Simulation summary

When Fe2P (space group P-62m) is calculated with DFT (r2SCAN), the density is 7.21 g/cm^3, the E_hull (compound itself excluded from the hull) is 19 meV atom⁻¹, the E_coh is 4.54 eV per atom and the total DOS at the Fermi energy is 0.45 per eV per atom. Experimentally, it has a density of 6.8 g/cm³ (300 K).

We ran DFT (r2SCAN) on MgCr2B2 (space group I4/mmm) (no spin) and found that its density is 4.82 g/cm^3, its E_coh is 4.15 eV per atom and its total DOS at the Fermi energy is 0.451 per eV per atom.

We ran DFT (r2SCAN) on Li3Al2 (space group R-3m) and found that its density is 1.53 g/cm^3, its E_hull (compound itself excluded from the hull) is -9 meV atom⁻¹, its E_coh is 2.58 eV per atom and its total DOS at the Fermi energy is 0.19 per eV per atom.

When tetragonal CuFe (space group P4/mmm, tetragonal) is calculated with DFT (r2SCAN), the density is 8.40 g/cm^3, the E_hull (compound itself excluded from the hull) is 130 meV atom⁻¹, the E_coh is 4.15 eV per atom and the total DOS at the Fermi energy is 0.53 per eV per atom.

We ran r2SCAN+rVV10 on defect chalcopyrite Ga2CdTe4 and found that its density is 5.66 g/cm^3, its E_hull (compound itself excluded from the hull) is -16 meV atom⁻¹ and its E_coh is 2.93 eV per atom. In the lab, it shows a density of 5.77 g/cm³ (defect chalcopyrite).

We ran DFT (r2SCAN) on rhombohedral Sc2O3 (space group R-3c, rhombohedral) and found that its density is 3.92 g/cm^3, its E_hull (compound itself excluded from the hull) is 37 meV atom⁻¹ and its E_coh is 7.14 eV per atom. Measurements on Sc2O3 (Ia-3) find a density of 3.864 g/cm³ (powder, given as specific gravity) and a cohesive energy of 7.07 eV per atom (heats of formation).

When HfZn2Sn (space group P4/mmm) is calculated with DFT (r2SCAN), the density is 9.99 g/cm^3, the E_hull (compound itself excluded from the hull) is 13 meV atom⁻¹, the E_coh is 3.36 eV per atom and the total DOS at the Fermi energy is 0.30 per eV per atom.

When orthorhombic Cd4Se3S (space group Pmn21, orthorhombic) is calculated with DFT (r2SCAN), the density is 5.34 g/cm^3, the E_hull (compound itself excluded from the hull) is 2 meV atom⁻¹ and the E_coh is 2.63 eV per atom.

When orthorhombic W2Si (space group Fddd, orthorhombic) is calculated with DFT (r2SCAN), the density is 15.21 g/cm^3, the E_hull (compound itself excluded from the hull) is -1 meV atom⁻¹, the E_coh is 7.03 eV per atom and the total DOS at the Fermi energy is 0.39 per eV per atom.

When C14 Be2W is calculated with DFT (r2SCAN), the density is 10.75 g/cm^3, the E_hull (compound itself excluded from the hull) is -97 meV atom⁻¹, the E_coh is 5.51 eV per atom and the total DOS at the Fermi energy is 0.31 per eV per atom. As measured, it has a density of 10.744 g/cm³ (X-ray density).

We ran DFT (r2SCAN) on tetragonal Lu2Ba3O7 (space group I4/mmm, tetragonal) and found that its density is 7.24 g/cm^3, its E_hull (compound itself excluded from the hull) is 71 meV atom⁻¹, its E_coh is 5.89 eV per atom and its total DOS at the Fermi energy is 0.33 per eV per atom.

When hexagonal SnPt2Tb (space group P63/mmc, hexagonal) is calculated with DFT (r2SCAN), the density is 13.71 g/cm^3, the E_hull (compound itself excluded from the hull) is -26 meV atom⁻¹ and the total DOS at the Fermi energy is 0.45 per eV per atom.

When FeAs2 (space group Pnnm) is calculated with DFT (r2SCAN), the density is 7.59 g/cm^3, the E_hull (compound itself excluded from the hull) is -43 meV atom⁻¹ and the E_coh is 3.60 eV per atom. Experiment gives FeAs2 (Pnnm) a density of 7.4 g/cm³ (loellingite).

When cubic SrNaP (space group F-43m, cubic) is calculated with DFT (r2SCAN), the density is 2.70 g/cm^3, the E_hull (compound itself excluded from the hull) is 17 meV atom⁻¹ and the E_coh is 3.06 eV per atom.

We ran DFT (r2SCAN) on tetragonal Cd3Hg2SeS4 (space group I-4m2, tetragonal) and found that its density is 5.97 g/cm^3, its E_hull (compound itself excluded from the hull) is 14 meV atom⁻¹ and its E_coh is 2.42 eV per atom.

When tetragonal Mn2LaGe2 (space group I4/mmm, tetragonal) is calculated with DFT (r2SCAN), the density is 6.63 g/cm^3, the E_hull (compound itself excluded from the hull) is -131 meV atom⁻¹ and the total DOS at the Fermi energy is 0.42 per eV per atom.

When trigonal Bi2Sr2Se5 (space group P-3m1, trigonal) is calculated with DFT (r2SCAN), the density is 5.97 g/cm^3, the E_hull (compound itself excluded from the hull) is 32 meV atom⁻¹ and the E_coh is 3.58 eV per atom.

When monoclinic NiCsO2 (space group C2/m, monoclinic) is calculated with DFT (r2SCAN), the density is 4.25 g/cm^3, the E_hull (compound itself excluded from the hull) is 1 meV atom⁻¹ and the E_coh is 4.08 eV per atom.

We ran r2SCAN+U+rVV10 on triclinic Co2P3O10 (space group P-1, triclinic) and found that its density is 3.33 g/cm^3 and its E_hull (compound itself excluded from the hull) is 64 meV atom⁻¹.

We ran DFT (r2SCAN) on trigonal Y3C2 (space group P-3m1, trigonal) and found that its density is 4.54 g/cm^3, its E_hull (compound itself excluded from the hull) is 11 meV atom⁻¹, its E_coh is 5.95 eV per atom and its total DOS at the Fermi energy is 0.33 per eV per atom.

When tetragonal Sr2H2ICl (space group P4mm, tetragonal) is calculated with DFT (r2SCAN), the density is 4.03 g/cm^3, the E_hull (compound itself excluded from the hull) is 17 meV atom⁻¹ and the E_coh is 3.38 eV per atom.

We ran DFT (r2SCAN) on hexagonal Zr3GaN2 (space group P63/mmc, hexagonal) and found that its density is 6.99 g/cm^3, its E_hull (compound itself excluded from the hull) is 65 meV atom⁻¹, its E_coh is 6.39 eV per atom and its total DOS at the Fermi energy is 0.46 per eV per atom.

When monoclinic ReTaTi4 (space group C2/m, monoclinic) is calculated with DFT (r2SCAN), the density is 9.33 g/cm^3, the E_hull (compound itself excluded from the hull) is 18 meV atom⁻¹, the E_coh is 5.88 eV per atom and the total DOS at the Fermi energy is 0.94 per eV per atom.

When hexagonal SrP (space group P-62m, hexagonal) is calculated with LAK, the density is 3.40 g/cm^3 and the E_hull (compound itself excluded from the hull) is -48 meV atom⁻¹.

We ran DFT (r2SCAN) on orthorhombic Ru5MnTi6 (space group Immm, orthorhombic) and found that its density is 8.27 g/cm^3, its E_hull (compound itself excluded from the hull) is -5 meV atom⁻¹, its E_coh is 5.96 eV per atom and its total DOS at the Fermi energy is 0.24 per eV per atom.

We ran DFT (r2SCAN) on hexagonal La2O3 and found that its density is 6.58 g/cm^3 and its E_coh is 6.96 eV per atom. When it is measured, the density is 6500 kg/m³, or 6.5 g/cm³ and the cohesive energy is 7.052 eV per atom (heats of formation).

We ran DFT (r2SCAN) on orthorhombic Cs2As3 (space group Fmmm, orthorhombic) and found that its density is 4.02 g/cm^3, its E_hull (compound itself excluded from the hull) is -39 meV atom⁻¹ and its E_coh is 2.59 eV per atom.

When tetragonal Nb2HfH4 (space group I41/a, tetragonal) is calculated with DFT (r2SCAN), the density is 9.10 g/cm^3, the E_hull (compound itself excluded from the hull) is 63 meV atom⁻¹, the E_coh is 4.41 eV per atom and the total DOS at the Fermi energy is 0.38 per eV per atom.

We ran DFT (r2SCAN) on BaB6 (space group Pm-3m) and found that its density is 4.32 g/cm^3, its E_hull (compound itself excluded from the hull) is -503 meV atom⁻¹, its E_coh is 6.10 eV per atom and its total DOS at the Fermi energy is 0.01 per eV per atom. In experiments on it, the density is 4.25 g/cm³ (X-ray density).

When Ag4Sb2O5 (space group Pnna) is calculated with DFT (r2SCAN), the density is 6.95 g/cm^3, the E_hull (compound itself excluded from the hull) is 183 meV atom⁻¹ and the E_coh is 3.55 eV per atom.

When monoclinic GaFe6 (space group C2/m, monoclinic) is calculated with DFT (r2SCAN), the density is 8.04 g/cm^3, the E_hull (compound itself excluded from the hull) is 1 meV atom⁻¹, the E_coh is 4.48 eV per atom and the total DOS at the Fermi energy is 0.51 per eV per atom.

We ran DFT (r2SCAN) on monazite-type CaSeO4 (space group P21/c, monoclinic) and found that its density is 3.87 g/cm^3, its E_hull (compound itself excluded from the hull) is 8 meV atom⁻¹ and its E_coh is 4.47 eV per atom. Experimentally, CaSeO4 (tetragonal, I41/a) has a density of 3.93 g/cm³.